vdW-DF2 run on NH2 adsorbed on the Pt(111)(2×2)-O surface with O in fcc hollows at 1/4 ML, coverage 0.94 per nm², intact finished: shortest bond from adsorbate N to surface Pt = 2.13 Å